{"compound": "Ca2RuBiO6 (calcium ruthenium bismuth oxide)", "space_group": "C2/m, #12", "method": "DFT (r2SCAN)", "cell volume per atom [A^3/atom]": 13.5}
{"compound": "ZrNi2Si5", "space_group": "I4/mmm", "method": "SOGGA", "cell volume per atom [A^3/atom]": 13.3}
{"compound": "CaYPd4Si2P2", "space_group": "P4mm, #99", "system": "+3% axial strain in the [110] direction", "method": "SCAN", "cell volume per atom [A^3/atom]": 16.7}
{"compound": "Sr5N2Se2", "space_group": "C2/m, #12", "system": "under biaxial strain of +3% in the (001) plane", "method": "hybrid DFT (HSE06)", "cell volume per atom [A^3/atom]": 27.5}
{"compound": "Cu4NiCd intermetallic", "space_group": "P4/mmm, #123", "method": "MACE-MPA-0 (machine-learned potential)", "remark": "doubtful: it relaxed to a cell whose proportions differ from the given one's by over 8%", "cell volume per atom [A^3/atom]": 13.3}
{"compound": "ZrTiPd2Cu2Al2", "space_group": "P-4m2, #115", "system": "+1.5% axial strain in the [001] direction", "method": "DFT (r2SCAN)", "cell volume per atom [A^3/atom]": 15.1}
{"compound": "Ba3La6CoIr2 intermetallic", "space_group": "P-31m, #162", "method": "DFT (PBEsol)", "cell volume per atom [A^3/atom]": 36.7}
{"compound": "CrPt4Zn intermetallic", "space_group": "P4/mmm, #123", "method": "PET-OMat-S (machine-learned potential)", "remark": "not the ground state", "cell volume per atom [A^3/atom]": 14.6}
{"compound": "YIn2Hf3C5N", "space_group": "P1, #1", "method": "DFT (PBEsol)", "cell volume per atom [A^3/atom]": 13.3}
{"compound": "KBa2O6Br", "space_group": "R-3, #148", "method": "DFT (PBEsol)", "cell volume per atom [A^3/atom]": 14.9}
{"compound": "Pb4Ge3Sn", "space_group": "Cmm2, #35", "system": "under biaxial strain of +3% in the (100) plane", "method": "DFT (r2SCAN)", "cell volume per atom [A^3/atom]": 34.2}
{"compound": "Mo2NbW8 intermetallic", "space_group": "C2/m, #12", "system": "at 6 GPa", "method": "optPBE-vdW", "cell volume per atom [A^3/atom]": 16.0}
{"compound": "FeCl2F6", "space_group": "R-3", "method": "DFT-LDA", "cell volume per atom [A^3/atom]": 12.9}
{"compound": "La9Co2Sn3", "space_group": "P-3m1", "method": "DFT (PBEsol)", "cell volume per atom [A^3/atom]": 28.8}
{"compound": "Co2Cu5Al intermetallic", "space_group": "R-3m, #166", "system": "+0.75% axial strain in the [0001] direction", "method": "MACE-MPA-0 (machine-learned potential)", "cell volume per atom [A^3/atom]": 12.2}
{"compound": "Ba4CoAu intermetallic", "space_group": "C2/m, #12", "method": "MACE-MPA-0 (machine-learned potential)", "cell volume per atom [A^3/atom]": 47.2}
{"compound": "C2Cl4N3P", "space_group": "Cmcm, #63", "system": "-1% axial strain in the [001] direction", "method": "r2SCAN+D3(BJ)", "cell volume per atom [A^3/atom]": 19.2}
{"compound": "MoWN4 (molybdenum tungsten nitride)", "space_group": "P-6m2, #187", "system": "under biaxial strain of +2% in the (11-20) plane", "method": "hybrid DFT (HSE06)", "cell volume per atom [A^3/atom]": 9.6}
{"compound": "Sn2GeSiO8", "space_group": "I-4, #82", "method": "DFT (r2SCAN)", "cell volume per atom [A^3/atom]": 10.1}
{"compound": "TiSn3O8", "space_group": "Immm", "system": "+2% biaxial strain in the (001) plane", "method": "MACE-MPA-0 (machine-learned potential)", "cell volume per atom [A^3/atom]": 12.5}
{"compound": "ZrTiSn2Se2", "space_group": "P4mm", "method": "DFT (r2SCAN)", "cell volume per atom [A^3/atom]": 21.3}
{"compound": "2H-NbS2", "system": "under biaxial strain of +0.75% in the (0001) plane", "method": "GFN1-xTB (tight binding)", "remark": "doubtful: it relaxed to a cell whose proportions differ from the given one's by over 8%", "cell volume per atom [A^3/atom]": 15.8}
{"compound": "monoclinic Ba2BiTaO6", "system": "-1.5% axial strain in the [010] direction", "method": "PET-OMat-S+D3(BJ) (machine-learned potential)", "cell volume per atom [A^3/atom]": 15.8}
{"compound": "Fe6Pt5Ni intermetallic", "space_group": "Immm, #71", "system": "under biaxial strain of +1% in the (100) plane", "method": "SevenNet-0 (machine-learned potential)", "cell volume per atom [A^3/atom]": 13.6}
{"compound": "IrAlF6", "space_group": "R-3", "method": "mBEEF", "cell volume per atom [A^3/atom]": 11.6}
{"compound": "MnRhP (manganese rhodium phosphide)", "space_group": "P-62m, #189", "method": "DFT (PBEsol)", "cell volume per atom [A^3/atom]": 12.7}
{"compound": "ZrNbTi2Si4 (zirconium niobium titanium silicide)", "space_group": "Pmmm, #47", "method": "DFT (PBEsol)", "cell volume per atom [A^3/atom]": 15.3}
{"compound": "Mg2RuCu", "space_group": "P4/mmm", "system": "+1% biaxial strain in the (110) plane", "method": "DFT (r2SCAN)", "cell volume per atom [A^3/atom]": 15.0}
{"compound": "C4H7I2NTe2", "space_group": "Cc", "system": "+1.2% uniaxial strain along [001]", "method": "DFT (r2SCAN)", "cell volume per atom [A^3/atom]": 17.8}
{"compound": "YTi2Ru3 intermetallic", "space_group": "P4/mmm, #123", "method": "DFT (PBEsol)", "cell volume per atom [A^3/atom]": 15.6}
{"compound": "Zn4Sn2SeTe5", "space_group": "P3m1", "method": "DFT (PBEsol)", "cell volume per atom [A^3/atom]": 24.4}
{"compound": "GeSi5", "space_group": "P3m1, #156", "system": "-2.4% axial strain in the [11-20] direction", "method": "PET-MAD-S 1.6 (machine-learned potential)", "cell volume per atom [A^3/atom]": 20.3}